Calculated properties

As measured, Sb2S3 (amorphous) has a refractive index of 3.148 (at 633 nm, ellipsometry). As measured, Sb2S3 (stibnite, Pnma) has a size of the birefringence of 0.61 (single crystal, at 610 nm, difference of two measured principal indices). With r²SCAN, of the electrons alone, at long wavelengths, we obtain for Sb2S3 (antimony sulfide) [Pnma, #62] an optical birefringence of 0.834 and a RI of 3.329.
Measurements on AlSb (F-43m) find a refractive index of 3.1 (at 10000 nm, 300 K, transmission and reflectance). Calculations on AlSb (aluminum antimonide) [F-43m, #216] with r²SCAN, of the electrons alone, at long wavelengths yield an optical birefringence of 0.000 and a RI of 3.186.
Experiment gives CaBeF4 (I41/amd) a refractive index of 1.393 (at 589 nm, greatest principal value). Calculations on CaBeF4 (calcium fluoroberyllate) [I4_1/amd, #141] with r²SCAN, of the electrons alone yield an optical birefringence of 0.021 and a RI of 1.423.
Calculations on CsTlTe3 [Imm2, #44] with r²SCAN, of the electrons alone, at long wavelengths yield an optical birefringence of 1.669 and a RI of 3.530.
Calculations on LiBePdBr5 [Pm, #6] with r²SCAN, of the electrons alone, at long wavelengths yield an optical birefringence of 0.474 and a RI of 2.014.
Calculations on Ti2O3(C2O4) [P2/m, #10] with r²SCAN, of the electrons alone, at long wavelengths yield an optical birefringence of 0.287 and a RI of 1.962.
Calculations on TlPbAcCl6 [Imm2, #44] with r²SCAN, of the electrons alone, at long wavelengths yield an optical birefringence of 0.007 and a RI of 1.913.
In experiments on NaI (cubic, Fm-3m), the refractive index is 1.774 (at 589 nm). Calculations on NaI (sodium iodide) [F-43m, #216] with r²SCAN, of the electrons alone, at long wavelengths yield an optical birefringence of 0.000 and a RI of 1.592.
Calculations on TlPbTeI [Cmc21] with r²SCAN, of the electrons alone yield an optical birefringence of 0.447 and a RI of 3.406.
With r²SCAN, of the electrons alone, at long wavelengths, we obtain for NaAsS2 [C2/c, #15] an optical birefringence of 1.039.
With HSE06, of the electrons alone, at long wavelengths, we obtain for BiCuO2 [R-3m, #166] an optical birefringence of 0.283 and a RI of 2.311.
With r²SCAN, of the electrons alone, we obtain for Cs2TeO3 (cesium tellurite) [P321, #150] an optical birefringence of 0.037 and a RI of 1.697.